{"compound": "CdMgZn₄O₆", "space_group": "Cm", "method": "DFT (LDA)", "remark": "doubtful: it includes the strain energy of another functional's geometry", "formation energy referenced to the Cm phases of CdZn₅O₆ and CdMg₅O₆ [meV/atom]": -0.559}